Simulation summary

1. amorphous SiO2 with 4.1 OH per nm², reaction O-H* + Si2Cl6 → O-Si(SiCl3)Cl2* + HCl, 1.45 nm² cell: ωB97M-V//r2SCAN+rVV10 with a CCSD(T) cluster correction (remark: not checked against measurements; one patch of a glass that a learned potential made; the slab has a lower form) reaction energy from the separated reactants to the adsorbed products -1.00 eV, ΔE$_r$ for non-interacting reactants going to non-interacting products -0.68 eV, by-product desorption energy 0.32 eV
2. *CH$_2$C(CH)CH$_2$ → *CH$_2$C(C)CH$_2$ + *H over Ru(10$\bar{1}$5): rev-vdW-DF2 (remark: not checked against measurements) reaction energy for separately adsorbed reactants and products -0.76 eV
3. (110) face of tungsten with a half monolayer of atomic oxygen adsorbed in threefold hollow positions (2×1 periodicity), reaction BuSH → SBu* + H* (by S-H scission, on the surface's metal atoms; BuSH = butanethiol), A = 1.13 nm² per cell: optB88-vdW//r2SCAN+rVV10 (remark: not checked against measurements) reaction energy to the adsorbed products relative to the separated reactants (annealed surface) -2.34 eV
4. the reaction cyclo[C(CH3)CH2CH2CH2CH2]* → cyclo[C(CH3)CH2CH2CH2CH]* + H* on Rh(111): RPBE//rev-vdW-DF2 (remark: not checked against measurements) reaction energy for separately adsorbed reactants and products -0.45 eV
5. reaction of adsorbed Hf(NH)I3 to give adsorbed Hf(HI)NI2 on a slab of HfN(100) terminated by Hf/N: rev-vdW-DF2 (remark: this method puts whole depositions too far uphill; the program warned about an electronic state) reaction energy for separately adsorbed reactants and products 3.03 eV
6. otherwise hydrogen-covered silicon (001)-(2×1) surface, reaction PH2* + H* → PH* + H2(g) (elimination from an adsorbed fragment; the group's H leaves with the other site's H, and its P atom bonds to that site) at neighbouring atoms of two dimers in one row (Ge-PH2 and Ge-H), A = 2.36 nm² per surface cell: HSE06-D3(BJ)//r2SCAN+rVV10 with a CCSD(T) cluster correction (remark: not checked against measurements) energy of reaction to the separated products 1.46 eV, ΔE$_r$ to the adsorbed product state, prior to desorption 1.39 eV, product desorption energy 0.06 eV
7. reaction Al(Me-amd)(CH3)2* → Al(CH3)2* + Me-amd* on Cu(111), Me-amd: N,N'-dimethylacetamidinate: RPBE//rev-vdW-DF2 (remark: this method puts whole depositions too far uphill) reaction energy for separately adsorbed reactants and products 0.21 eV
8. the reaction Ti(CH3CH(CH3)O)4* → Ti(CH3CH(CH3)O)3(CH3C(CH3)O)* + H* on Si-terminated C49-TiSi2(021) (axes a < c < b): rev-vdW-DF2 (remark: this method puts whole depositions too far uphill) reaction energy for separately adsorbed reactants and products -0.39 eV
9. CH$_2$CNH* → CH$_2$CN* + H* on Ni/Si-terminated NiSi(111): RPBE//rev-vdW-DF2 (remark: not checked against measurements) reaction energy for separately adsorbed reactants and products -0.09 eV
10. elementary step Mo((CH$_3$)$_3$CN)(NH$_2$)* → Mo(NH$_2$)* + (CH$_3$)$_3$CN* over β-Mo$_2$N(001) with mixed Mo/N termination: RPBE//rev-vdW-DF2 (remark: this method puts whole depositions too far uphill; the program warned about an electronic state) reaction energy for separately adsorbed reactants and products 1.29 eV
11. CH$_2$N* → HCN* + H* on the Al-terminated θ-CuAl$_2$(001) surface: RPBE//rev-vdW-DF2 (remark: not checked against measurements; the surface itself rearranges) reaction energy for separately adsorbed reactants and products 0.92 eV
12. SiHN(CH$_3$)$_2$* → N(CH$_3$)$_2$* + SiH* on Si-terminated Mo$_3$Si(110): RPBE//rev-vdW-DF2 (remark: not checked against measurements) reaction energy for separately adsorbed reactants and products 0.14 eV
13. elementary step Al(N(CH$_3$)$_2$)(Cp)* → Al(Cp)* + N(CH$_3$)$_2$* on the Al/Ni termination of NiAl(110): rev-vdW-DF2 (remark: this method puts whole depositions too far uphill) reaction energy for separately adsorbed reactants and products 0.38 eV
14. the reaction Ta(CH3C(CH2)CH3)I4* → TaI4* + CH3C(CH2)CH3* on Al-terminated Al3Ta(110): rev-vdW-DF2 (remark: this method puts whole depositions too far uphill) reaction energy for separately adsorbed reactants and products -1.12 eV
15. the reaction CH3CH* → CH3C* + H* on Si-terminated HfSi(210) (axes b < c < a): rev-vdW-DF2 (remark: not checked against measurements) reaction energy for separately adsorbed reactants and products 0.40 eV
16. NiCl(ad) + H(ad) → Ni(ad) + HCl(ad) on Ni(111): RPBE//rev-vdW-DF2 (remark: this method puts whole depositions too far uphill) reaction energy for separately adsorbed reactants and products 1.53 eV
17. *CHNH$_2$ → *CHNH + *H over Pt(111): RPBE//rev-vdW-DF2 (remark: not checked against measurements) reaction energy for separately adsorbed reactants and products 0.15 eV
18. Si(100)-(2×1) with H-Si-Si-H surface dimers (one H per dimer atom), reaction MoO2Br2 → MoO2Br* + Br* (opening one of the surface's Si-Si bonds), A = 1.18 nm² per cell: optB88-vdW//r2SCAN+rVV10 (remark: not checked against measurements) reaction energy from the separated reactants to the adsorbed products 0.00 eV
19. *C$_2$H$_5$ → *CH$_3$CH + *H over Ir(211): r2SCAN+rVV10//rev-vdW-DF2 (remark: not checked against measurements) reaction energy for separately adsorbed reactants and products -0.56 eV
20. H* + RuF5* → HF* + RuF4* on Ru/Si-terminated CsCl-type RuSi(110): RPBE//rev-vdW-DF2 (remark: this method puts whole depositions too far uphill) reaction energy for separately adsorbed reactants and products 0.31 eV
21. elementary step Mo(CH$_3$)Cl$_2$* + * → MoCl$_2$* + CH$_3$* on Mo(110): optB88-vdW//rev-vdW-DF2 (remark: this method puts whole depositions too far uphill) reaction energy for separately adsorbed reactants and products -0.80 eV
22. reaction Ni(Me-amd)* + H* → Ni* + HMe-amd* on Si-terminated NiSi2(111), HMe-amd: N,N'-dimethylacetamidine, Me-amd: N,N'-dimethylacetamidinate: optB88-vdW//rev-vdW-DF2 (remark: this method puts whole depositions too far uphill) reaction energy for separately adsorbed reactants and products 0.82 eV
23. amorphous Al2O3 with 7.2 OH per nm², reaction O-H* + SiHCl3 → O-SiCl3* + H2, 1.11 nm² cell: rev-vdW-DF2//r2SCAN+rVV10 (remark: not checked against measurements; one patch of a glass that a learned potential made; other bonds change too; the slab has a lower form) reaction energy from the separated reactants to the adsorbed products -1.24 eV, ΔE$_r$ for non-interacting reactants going to non-interacting products -1.22 eV, by-product desorption energy 0.02 eV
24. reaction Ti(CH3)2Cp2* → Ti(cyclo[CCHCHCHCH])(CH3)2(Cp)* + H* on Si-terminated TiSi(210) (axes b < c < a): r2SCAN+rVV10//rev-vdW-DF2 (remark: this method puts whole depositions too far uphill) reaction energy for separately adsorbed reactants and products -0.49 eV